Task: estimate the HSE result for LaHS2 [P21/m] (remark: doubtful).
Answer: hole effective mass m_h* harmonically averaged over directions 0.660 m₀

Q: What does GGA-PBEsol give for ordered Cd0.25Hg0.25Zn0.5Se [Pm] (remark: doubtful: the gap is so narrow that the bands may be inverted)?
A: The hole effective mass m_h* harmonically averaged over directions is 0.090 m₀.